[r²SCAN+rVV10] ScPt(110) (Pm-3m)/CaSb2O6(11-20) (P-31m) interface (remark: this method failed a lab check: work of separation): interface separation energy = 3.29 J/m^2
[r²SCAN+rVV10 with HSE06 band edges] Pbca HfO2(010) on Cmcm Ta3N5(110): VBM of the film relative to the substrate = -2.68 eV, CBM of the film relative to the substrate = 1.09 eV